Computed values

According to optB86b-vdW, NH4PbF3 (space group R3c) has a formation energy from the elements of -1.40 eV atom⁻¹. At the r2SCAN+rVV10 level, BaSbAs (space group P2_1/m) shows a formation energy from the elements of -0.96 eV atom⁻¹. At the r²SCAN level, CoNiGa8 (space group P4/mmm) shows a formation energy from the elements of -0.10 eV atom⁻¹. According to r²SCAN, SrMo5O8 (space group P21/c) has a formation energy from the elements of -2.17 eV atom⁻¹. According to r²SCAN, Mg2Pt3O8 (space group C2/m) has a formation energy from the elements of -1.34 eV atom⁻¹. According to PBEsol, Sc2Mg12N3 (space group P-3m1) has a formation energy from the elements of -0.58 eV atom⁻¹. At the r²SCAN level, Pb4Sn2SbAsO13 (space group C2) shows a formation energy from the elements of -1.54 eV atom⁻¹. According to r2SCAN+rVV10, Zn2AuInTe4 (space group I-42m) has a formation energy from the elements of -0.38 eV atom⁻¹. According to r2SCAN+rVV10, Sr2Th2As3P (space group R-3m) has a formation energy from the elements of -1.61 eV atom⁻¹. At the PBEsol level, ScAsS (space group P3m1) shows a formation energy from the elements of -1.34 eV atom⁻¹. At the PBEsol level, Ti3Pt2AuO (space group Fd-3m) shows a formation energy from the elements of -1.21 eV atom⁻¹. According to HSE06, Tl2Cu2SiSe4 (space group Ibam) has a formation energy from the elements of -0.46 eV atom⁻¹. At the r2SCAN+rVV10 level, K9Na3CdBe5F24 (space group R3) shows a formation energy from the elements of -3.21 eV atom⁻¹. At the r2SCAN+U level, CuGeF6 (space group P-1) shows a formation energy from the elements of -2.37 eV atom⁻¹. According to r²SCAN, LiAl2B4N (space group R-3m) has a formation energy from the elements of -0.38 eV atom⁻¹. At the r²SCAN level, Mn2Co4AlSn (space group R-3m) shows a formation energy from the elements of -0.23 eV atom⁻¹.